Simulation summary

rev-vdW-DF2 with HSE06 band edges gives a Hf-on-Al substitution in α-Al2O3 (with the pure elements as reservoirs) (remark: not checked against measurements) a defect formation energy at mid-gap of 1.03 eV and a favored charge state for the Fermi level at the gap center of 1 e. ωB97M-V//ωB97X-D3(BJ) gives the gas-phase dissociative electron attachment e⁻ + AlMe2(nBu) → AlMe(nBu) + CH3⁻ (remark: not checked against measurements) a thermochemical threshold Eth(0 K) of 3.62 eV.